DFT results

bare Mo(110) surface, tetrakis(dimethylamido)hafnium adsorbed on a full inhibitor layer of butanal (bound by butanal → C4H7O* + ½ H2; 5.9 per nm²), A = 1.54 nm² per cell by optB88-vdW//r²SCAN+rVV10 (remark: not checked against measurements) → E$_{ads}$ of the molecule (negative = bound) -0.77 eV
reduced-density amorphous InGaZnO$_{4}$ (ρ = 4.75 g cm⁻³), In atom (neighbours O at 2.08, 2.09 and 2.16 Å; nearest metal Ga at 3.32 Å; 2.11 Å from the defect) with the most spin in its sphere at an O vacancy (charge +1; the missing O was bonded to 2 In and 1 Zn; nearest metals In at 2.1 Å, Zn at 2.5 Å, In at 2.5 Å, Ga at 3.1 Å and Ga at 3.6 Å) by LAK on r²SCAN geometries (remark: a learned potential made the glass; this form is never the stable one in HSE06) → s-projected atomic spin population (PAW sphere) 0.168 electrons, l = 1 projected spin population in the atom's PAW augmentation sphere 0.087 electrons, d-orbital spin population in the atom's PAW sphere -0.004 electrons